First-principles data

Compound; Symmetry; Case; Method; Result
Cd2MgTe3; #44; (010) face, 13.7 Å thick; GGA-PBEsol; surface energy 0.27 J/m²
Cd2Hg3Se2Te3; #44; -; MACE-MPA-0 (machine-learned potential); E_f -0.33 eV atom⁻¹